DFT results

With r2SCAN meta-GGA, we obtain for nitrogen incorporated on the sulfur sublattice paired with niobium incorporated on the molybdenum sublattice (N_{S}–Nb_{Mo}) in 2H-molybdenum disulphide [P6_3/mmc, No. 194] (2H polytype, at the measured lattice, charge -1, Cs symmetry, atom: the defect's N, with 2 Mo and 1 Nb as neighbours) an on-site force constant (stiffest axis, with all other atoms held) of 16.7 eV/Å², an on-site force constant (middle axis, with all other atoms held) of 16.0 eV/Å² and an on-site force constant (softest axis, with all other atoms held) of 14.0 eV/Å².
With r2SCAN meta-GGA, we obtain for silicon incorporated on the indium sublattice paired with interstitial oxygen (Si_{In}–O_{i}) in bixbyite indium(III) oxide [Ia-3, No. 206] (charge -1, C1 symmetry, atom: the defect's Si, with 4 O as neighbours) (remark: further local modes may be missing) an on-site force constant (stiffest axis, with all other atoms held) of 45.9 eV/Å², an on-site force constant (middle axis, with all other atoms held) of 40.1 eV/Å² and an on-site force constant (softest axis, with all other atoms held) of 36.5 eV/Å².
Calculations on aluminum incorporated on the lanthanum sublattice paired with germanium incorporated on the lanthanum sublattice (Al_{La}–Ge_{La}) in hexagonal lanthana (charge -1, C1 but nearly Cs symmetry, atom: the defect's Al, with 4 O as neighbours) with r2SCAN meta-GGA yield an on-site force constant (stiffest axis, with all other atoms held) of 28.8 eV/Å², an on-site force constant (middle axis, with all other atoms held) of 24.0 eV/Å² and an on-site force constant (softest axis, with all other atoms held) of 18.4 eV/Å².
With r2SCAN meta-GGA, we obtain for silicon incorporated on the hafnium sublattice paired with tungsten incorporated on the hafnium sublattice (Si_{Hf}–W_{Hf}) in monoclinic hafnia (charge 0, C1 symmetry, atom: the defect's Si, with 4 O as neighbours) an on-site force constant (stiffest axis, with all other atoms held) of 39.6 eV/Å², an on-site force constant (middle axis, with all other atoms held) of 36.5 eV/Å² and an on-site force constant (softest axis, with all other atoms held) of 25.7 eV/Å².
Calculations on oxygen incorporated on the nitrogen sublattice paired with oxygen incorporated on the nitrogen sublattice (O_{N}–O_{N}) in zinc-blende boron nitride (charge 0, Cs symmetry, atom: the defect's O with the shorter distance to its nearest B, with 3 B as neighbours) with r2SCAN meta-GGA yield an on-site force constant (stiffest axis, with all other atoms held) of 42.5 eV/Å², an on-site force constant (middle axis, with all other atoms held) of 36.7 eV/Å² and an on-site force constant (softest axis, with all other atoms held) of 13.0 eV/Å².
Calculations on substitutional nitrogen paired with substitutional tin (N_{C}–Sn_{C}) in cubic carbon [Fd-3m, No. 227] (charge -1, Cs symmetry, atom: the defect's N, with 2 C and 1 Sn as neighbours) with r2SCAN meta-GGA yield an on-site force constant (stiffest axis, with all other atoms held) of 83.2 eV/Å², an on-site force constant (middle axis, with all other atoms held) of 57.5 eV/Å² and an on-site force constant (softest axis, with all other atoms held) of 16.8 eV/Å².
Calculations on boron incorporated on the magnesium sublattice paired with nitrogen incorporated on the oxygen sublattice (B_{Mg}–N_{O}) in periclase (magnesia) (charge -2, C4v symmetry, atom: the defect's N, with 1 B and 5 Mg as neighbours) with r2SCAN meta-GGA yield an on-site force constant (stiffest axis, with all other atoms held) of 57.3 eV/Å², an on-site force constant (middle axis, with all other atoms held) of 9.97 eV/Å² and an on-site force constant (softest axis, with all other atoms held) of 9.95 eV/Å².
Calculations on N on O's site next to a vacancy of Al in rhombohedral LaAlO3 [R-3c] (charge +1, C1 symmetry, atom: the defect's N, with 2 O and 3 La as neighbours) with r2SCAN meta-GGA yield an on-site force constant (stiffest axis, with all other atoms held) of 38.9 eV/Å², an on-site force constant (middle axis, with all other atoms held) of 24.6 eV/Å² and an on-site force constant (softest axis, with all other atoms held) of 6.76 eV/Å².
With r2SCAN meta-GGA, we obtain for a carbon-on-silicon antisite defect paired with a silicon-site vacancy (C_{Si}–V_{Si}) in 4H-silicon carbide (4H polytype, charge -2, Cs symmetry, atom: the defect's C, with 4 C as neighbours) (remark: the ground state's spin is unsure; further local modes may be missing) an on-site force constant (stiffest axis, with all other atoms held) of 25.4 eV/Å², an on-site force constant (middle axis, with all other atoms held) of 20.2 eV/Å² and an on-site force constant (softest axis, with all other atoms held) of 16.4 eV/Å².
Calculations on magnesium incorporated on the gallium sublattice paired with silicon incorporated on the gallium sublattice (Mg_{Ga}–Si_{Ga}) in zinc-blende gallium(III) phosphide [F-43m, No. 216] (charge 0, Cs symmetry, atom: the defect's Si, with 4 P as neighbours) with r2SCAN meta-GGA yield an on-site force constant (stiffest axis, with all other atoms held) of 15.4 eV/Å², an on-site force constant (middle axis, with all other atoms held) of 14.1 eV/Å² and an on-site force constant (softest axis, with all other atoms held) of 13.5 eV/Å².
With r2SCAN meta-GGA, we obtain for carbon incorporated on the oxygen sublattice paired with tantalum incorporated on the hafnium sublattice (C_{O}–Ta_{Hf}) in ordered Hf0.5Zr0.5O2 [Pc, No. 7] (polar orthorhombic phase, Hf and Zr in alternate (001) planes, charge +3, at a 3-fold site of O, C1 symmetry, atom: the defect's C, with 2 O, 1 Ta and 1 Hf as neighbours) an on-site force constant (stiffest axis, with all other atoms held) of 35.7 eV/Å², an on-site force constant (middle axis, with all other atoms held) of 16.1 eV/Å² and an on-site force constant (softest axis, with all other atoms held) of 12.8 eV/Å².